HSE06 (partly with r2SCAN force constants) + T-matrix and Boltzmann transport run on 4H-silicon carbide (P6_3mc, #186), C-site Rh, 4H crystal with 1E20 cm-3 defects of charge -1, Rh sitting off the k-type C lattice site, carrier-phonon scattering omitted, orientation-averaged (remark: the same calculation in r2SCAN missed its lab check on dopants that give free carriers; from a small supercell, whose images affect the defect strongly) finished: LTC at 300 K with the defect modelled solely by its mass difference ΔM = 175 W/m·K
ωB97M-V//r2SCAN+rVV10 run on amorphous-phase AlOF, ligand transfer F* + AlH(CH3)2 → H* + AlF(CH3)2, which hands H to a top Al atom (originally bonded to 4 F and 2 O), 1.39 nm² supercell (remark: r2SCAN+rVV10 missed its lab check on barriers; a higher saddle may lie on the way; a lower path may exist; a more strongly bound state lies off this path; one site of one small amorphous model; the barrier may be largely the molecule's release from another site; the ligand ends on another atom; the saddle may be that of another motion; the starting site has a lower form) finished: maximum energy climb along the path through desorption, from any state to a later one = 2.06 eV
harmonic transition-state theory on optB88-vdW//rev-vdW-DF2 run on the reaction SiH4* + Cl* → SiH3* + HCl* on Ru/Si-terminated CsCl-type RuSi(110) precovered with 7.2 Cl per nm², 0.97 nm² cell (remark: the same calculation in rev-vdW-DF2 missed its lab check on clean surfaces' barriers; the surface itself rearranges; the layer rearranges into a higher form than its reference, and a lower one may exist) finished: base-10 logarithm of the per-site forward rate constant in s⁻¹ at 200 °C and unit coverages = 4.6, base-10 logarithm of the per-site forward rate constant in s⁻¹ at 300 °C and unit coverages = 6.1, base-10 logarithm of the per-site forward rate constant in s⁻¹ at 400 °C and unit coverages = 7.2
ωB97M-V/SMD//B3LYP-D4 run on aqueous cleavage of the Si-N bond of Si(NH2)F2-NHSiH3 (a cluster model of silicon nitride) by the HO2⁻ anion with its O-O bond intact, microsolvated by 3 extra waters, 1 mol/L etchant, associative route (remark: this method missed its lab check) finished: relative Gibbs energy of the pre-reactive complex (25 °C, separated reactants as zero) = 14.2 kJ mol⁻¹, free energy of the Si–O bond-forming transition state TS1 relative to the isolated reactants at 25 °C = 31.2 kJ mol⁻¹, Gibbs energy change from the separated reactants to the first intermediate (adduct) at 25 °C = -25.0 kJ mol⁻¹, Gibbs free energy change from the isolated reactants to the second transition state (hydrogen transfer) at 25 °C = -3.8 kJ mol⁻¹, relative free energy at 25 °C of the adduct formed as the second intermediate, with the sum of the isolated reactants set to zero = -12.9 kJ mol⁻¹, TS3 free energy relative to infinitely separated reactants (Si–O bond-forming step with 2 H transfers, T = 25 °C) = 11.4 kJ mol⁻¹
rev-vdW-DF2 run on reaction Co(tmeda)Cl2* → Co(CH3N(CH2)CH2CH2N(CH3)CH3)Cl2* + H* on Si-terminated CoSi2(111) precovered with 8.1 H per nm², 1.49 nm² cell, tmeda: tetramethylethylenediamine (remark: this method missed its lab check on clean surfaces' barriers; the layer has a lower arrangement that the search missed; the barrier may be far too high, as the path may not begin at the reactant's lowest pose) finished: TS energy vs. gas-phase reactant = -0.08 eV
r2SCAN+rVV10 run on O vacancy near the amorphous Al2O3/amorphous SiO2 interface, 0.9 Å into the amorphous SiO2 from interface 1, total charge 0, reaction: Si-Si + HF → Si-F + H-Si (remark: one path at one site in one model; not checked against measurements) finished: barrier for the forward reaction = 1.81 eV, reverse barrier = 1.85 eV, reaction energy (negative = exothermic) = -0.05 eV
r2SCAN run on platinum (Fm-3m, #225), tensile loading in the [100] direction, uniaxial stress state (remark: a lower, probably false magnetic state was set aside; past the first instability in r2SCAN) finished: transverse strain along [010] at 7.5% tensile strain = -2.7 %, transverse strain along [010] at 10% tensile strain = -3.3 %, transverse strain along [010] at 12.5% tensile strain = -3.9 %, transverse strain along [010] at 15% tensile strain = -4.4 %, transverse strain along [010] at 17.5% tensile strain = -4.8 %, transverse strain along [010] at 20% tensile strain = -5.2 %
dielectric-dependent r2SCAN hybrid on r2SCAN geometries run on gallium antimonide (F-43m, #216), Ge substituting for Sb at the Ga core of a 90° Shockley partial, Burgers vector 1/6⟨112⟩, line along ⟨110⟩, glide plane (111), core structure: glide set, with the double-period reconstruction, one defect per 17.3 Å of line (remark: the same calculation in r2SCAN missed its lab check in Si; only the best place tried, as it's hardly bound or is repelled; includes the potential of a charged line, which depends on the cell; an electronic state is unsure) finished: dislocation binding energy of the defect with charge -1, positive if attractive = -0.19 eV
r2SCAN+rVV10 run on Co/Ag(2 ML)/Mo(110) (single adatom, pseudomorphic film) (remark: not checked against measurements; a lower site may have been missed; a lower route may have been missed; the added element's arrangement is assumed) finished: second-lowest directional hopping barrier for surface diffusion = 0.394 eV, adatom–substrate atom exchange barrier = 0.762 eV
harmonic transition-state theory on rev-vdW-DF2 run on *Mo(NH3)(CO)4 → *Mo(CO)4 + *NH3 on β-Mo2N(001) (Mo/N-terminated) (remark: this method missed its lab check on barriers; a bond is so stretched that an adsorbate may be little more than its pieces; a ligand is bound by another atom than usual; the program warned about an electronic state; only an estimate, as no saddle converged) finished: lg(k_rev/s⁻¹) at 300 °C, site-normalised, unit coverages = 8.5
RPBE at r2SCAN's lattice run on C (Fd-3m), Al on C's site next to O on C's site, charge -1, Cs symmetry finished: average distance between the defect O atom and 2 neighboring C atoms = 1.404 Å
HSE06 run on missing aluminum atom near the interface of Al0.25Ga0.75N coherently grown on GaN(0001), 4.2 Å from interface 1 toward the Al0.25Ga0.75N interior, Ga-face ((0001)) GaN abutting Al0.25Ga0.75N, 4 N neighbour shell (remark: one site in one model; the defect moves or rebonds away from this site) finished: net spin moment of the cell at charge +3 = 0.00 Bohr magnetons, d(N–N), shortest across the vacancy in the +3 charge state = 1.26 Å